## amorphous In-Zn oxide (In:Zn = 1:2), In atom (bonded to 5 O; 3.19 Å from the defect) at interstitial H (charge -1; as H on metal; nearest metals In at 1.9 Å, Zn at 2.0 Å, In at 2.2 Å, In at 3.2 Å and In at 3.2 Å)
DFT (r2SCAN) results
remark: such values missed their lab check, which had only other elements; a learned potential made the glass; usually not the lowest form at this charge
quadrupole coupling C_Q of ¹¹⁵In: -278 MHz
field-gradient asymmetry η: 0.72

## amorphous In2O3 (a-In2O3), In atom (bonded to 5 O; to 4 O without the defect; 2.84 Å from the defect) at interstitial H (charge -1; as a hydroxyl; nearest metals In at 2.7 Å, In at 2.8 Å, In at 2.9 Å, In at 3.2 Å and In at 3.7 Å)
LAK on r2SCAN geometries results
remark: such values missed their lab check, which had only other elements; a learned potential made the glass; metals trap two of the electrons, and in HSE06 such forms are almost never as stable as charge +1
quadrupole coupling C_Q of ¹¹⁵In: 99 MHz